With Boltzmann equation in r²SCAN, with Y's mass set to 157.2, we obtain for Gd5O12Y3 in #24 (temperature: 300, mass of: Y, mass: 157.2) an average frequency-normalised phonon broadening at 300 K from Boltzmann transport in r2SCAN with a modified mass for one element of 1.42 %, a relative coherence contribution to the lattice thermal conductivity at 300 K (BTE, r2SCAN, one element's mass changed) of 6.86 %, a four-phonon scattering fraction for heat-carrying modes at 300 K from the Boltzmann transport equation with r2SCAN and an altered atomic mass for one element of 2.4 % and a Λ50 at 300 K (phonon BTE, r2SCAN, mass of one element changed) of 135.7 nm.